First-principles data

1. Nb1 Si4 Ti1 (#22): DFT (PBEsol) density of states within about 0.4 eV of the Fermi level 0.278 states/eV per atom
2. Cu1 O8 Rh4 Zn1 (#216): r2SCAN+rVV10 density of states within about 0.4 eV of the Fermi level 0.376 states/eV per atom
3. Cr3 Te6 V1 (#148): revPBE density of states within about 0.4 eV of the Fermi level 0.379 states/eV per atom, spin polarisation near the Fermi level 63.49 %, largest spin moment on one atom 2.911 μB
4. Ta2NbC3 (P-3m1), neutral Nb vacancy, 24-atom cell: DFT (PBEsol) density of states within about 0.4 eV of the Fermi level 0.281 states/eV per atom
5. C54 TiSi₂, Sc incorporated on the Ti sublattice (Sc_Ti), 1 of 12 replaced: DFT (PBEsol) density of states within about 0.4 eV of the Fermi level 0.383 states/eV per atom
6. Ge3 Si7 V1 W4 (#8), neutral vacancy on the Si sublattice (v_Si) (site 4 of 7), 30-atom simulation cell: DFT-LDA density of states within about 0.4 eV of the Fermi level 0.385 states/eV per atom
7. Mo1 Nb1 S4 (#8), Ta incorporated on the Nb sublattice (Ta_Nb), doped with 16.7% tantalum: r2SCAN+D3(BJ) (remark: doubtful) density of states within about 0.4 eV of the Fermi level 0.404 states/eV per atom
8. Al1 Ga2 P1 Sb2 (#156), neutral Al on the Sb site (Al_Sb) (next to 1 Al and 3 Ga), 24-atom simulation cell: TPSS density of states within about 0.4 eV of the Fermi level 0.195 states/eV per atom